Within r²SCAN, CsHSb2MoO9 (P2_1/c) is found to have a mass per unit volume of 4.502 g/cm^3, an average distance from each atom to its closest neighbor of 1.814 angstrom, an a-axis lattice constant of 6.343 angstrom, a unit-cell parameter b of 15.41 angstrom, a c-axis length of 9.335 angstrom and a lattice angle β of the conventional cell of 93.10 degrees.
Within PBEsol, RbKNaAs (P6_3mc) is found to have a second-order elastic constant C33 of 22.18 GPa, a second-order elastic constant C44 of 9.18 GPa, an isotropic Poisson ratio (VRH) of 0.246, a polycrystalline longitudinal elastic wave velocity v_l of 3.229 km/s, a S-wave velocity of the polycrystalline material of 1.874 km/s and a Debye characteristic temperature from elastic data of 192.0 K.
LaWO4 (I4_1/a) was studied in PET-OMat-S (machine-learned potential), where its atomic volume equals 15 A^3/atom.
Within rev-vdW-DF2, ordered WVS2.5Te1.5 (Pm) (-1.5% biaxial strain parallel to (100)) is found to have a theoretical energy gap of 0.0 eV.